DFT results

Task: estimate the DFT-PBEsol result for Ca$_{3}$NbSn$_{2}$O$_{9}$ [#164].
Answer: cell volume per atom 13.0 Å³ per atom

Task: estimate the PET-OMat-S (machine-learned potential) result for WNi$_{4}$ [#166] (lattice fixed to that of WPd$_{4}$).
Answer: lowest ω$_{opt}$(Γ) (< 0 if imaginary) -28.88 1/cm

Q: What does MACE-MPA-0 (machine-learned potential) give for CaPtSn [#129]?
A: The formation energy from the elements is -0.77 eV per atom.

Task: estimate the DFT-PBEsol result for BaSr$_{2}$NiSi$_{2}$O$_{8}$ [#164] (remark: without LO-TO splitting).
Answer: highest Γ-point phonon frequency 992 1/cm

Task: estimate the DFT-PBEsol result for Ta$_{3}$B$_{2}$ [#127].
Answer: phonon resistivity ρ$_{ph}$ perpendicular to c at room temperature 10.59 μΩ cm, phonon contribution to the c-axis resistivity at room temperature 6.257 μΩ cm, electron-phonon coupling constant λ 0.196 and electron mean free path λ (300 K) 17.97 nm

Q: What does LDA (VWN) give for VTa2N3 [R32]?
A: The calculated band-gap energy is 0.00 eV.

Q: What does DFT-HSE06 give for CuBS2 [I-42d] (remark: doubtful: it includes the strain energy of another functional's geometry)?
A: The formation energy from the elements is -0.45 eV per atom.

Q: What does SevenNet-l3i5 (machine-learned potential) give for SrRh$_{2}$Zn [#166]?
A: The elastic stiffness constant C$_{44}$ is 3.73 GPa and the ν$_{H}$ is 0.368.

Task: estimate the MACE-MPA-0 (machine-learned potential) result for Sb4GaNAs4 [I-4] (remark: doubtful: it relaxed to a cell whose proportions differ from the given one's by over 8%).
Answer: formation energy from the elements 0.20 eV per atom

Task: estimate the PET-MAD-S 1.6 (machine-learned potential) result for LaIrZn [#187] (ε_[1$\bar{1}$00] = +1.6%, uniaxial).
Answer: energy relative to the unstrained structure -0.937 meV atom⁻¹ and tension-positive uniaxial stress -0.858 GPa

Q: What does DFT-PBEsol give for MgRh$_{2}$In [#225]?
A: The bulk modulus K is 157 GPa.

Q: What does DFT-HSE06 give for Sr3CaGa2 [P4/mmm]?
A: The lowest ω$_{opt}$(Γ) (< 0 if imaginary) is 50.38 1/cm.

Task: estimate the PET-OMat-S (machine-learned potential) result for WV$_{2}$TaC$_{4}$ [#160].
Answer: elastic stiffness constant C$_{44}$ 190.5 GPa, ν$_{H}$ 0.249, longitudinal wave speed c$_{L}$ in a polycrystal 7.002 km/s, S-wave velocity of the polycrystalline material 4.047 km/s and θ$_{D}$^el 621.0 K

Q: What does HISS give for Mg$_{2}$CdPd$_{3}$Zn$_{2}$ [#71]?
A: The cell volume per atom is 15.8 Å³ per atom.

Q: What does DFT-PBEsol give for InPbSb$_{2}$ [#166]?
A: The bulk modulus K is 54 GPa.

Q: What does WC give for HfIr [P4/mmm]?
A: The calculated band-gap energy is 0.00 eV.

Task: estimate the DFT (LDA) result for ordered Mg$_{0.2}$Hg$_{0.8}$Te [#160] (lattice fixed to that of CdHg$_{4}$Te$_{5}$).
Answer: calculated band-gap energy 0.00 eV

Task: estimate the PET-OMAD-S (machine-learned potential) result for CuInSiTe$_{3}$Se [#1] (remark: without LO-TO splitting).
Answer: highest Γ-point phonon frequency 363 1/cm

Q: What does rSCAN give for ordered Sr$_{0.8}$Ba$_{0.2}$S [#139] (remark: doubtful: it includes the strain energy of another functional's geometry)?
A: The formation energy from the elements is -2.43 eV per atom.

Task: estimate the DFT-r2SCAN result for FeCu$_{4}$S$_{4}$ [#121] (ε_[001] = +2%, uniaxial).
Answer: calculated band-gap energy 0.00 eV

Q: What does PET-OMat-S (machine-learned potential) give for ordered Sn$_{0.25}$Ge$_{0.25}$Si$_{0.5}$O$_{2}$ [#65] (remark: without LO-TO splitting)?
A: The highest Γ-point phonon frequency is 829 1/cm.

Q: What does DFT-HSE06 give for Ni$_{5}$Al$_{2}$ [#166]?
A: The calculated band-gap energy is 0.00 eV.

Q: What does r2SCAN+D3(BJ)-ATM give for Ag$_{2}$CaO$_{4}$ [#88] (remark: doubtful: it includes the strain energy of another functional's geometry)?
A: The formation energy from the elements is -1.14 eV per atom.

Task: estimate the r2SCAN+rVV10 result for Co$_{4}$Ti$_{3}$Al [#229].
Answer: cell volume per atom 12.7 Å³ per atom